Computed values

Task: estimate the HSE06's form, relaxed result for oxygen-site nitrogen (NO) in B4 zinc oxide.
Answer: position of the donor transition level below the conduction band edge E_C, using a hybrid functional with structural relaxation 2.34 eV, defect acceptor level E_A − E_V (relaxed hybrid DFT) 1.72 eV and maximum defect level depth ΔE from the closer band edge, using a hybrid functional with structural relaxation 1.20 eV

Q: What does HSE06's form, relaxed give for selenium-site nitrogen (NSe) in zinc-blende ZnSe?
A: The position of the donor transition level below the conduction band edge E_C, using a hybrid functional with structural relaxation is 2.79 eV, the defect acceptor level E_A − E_V (relaxed hybrid DFT) is 0.19 eV and the maximum defect level depth ΔE from the closer band edge, using a hybrid functional with structural relaxation is 0.19 eV.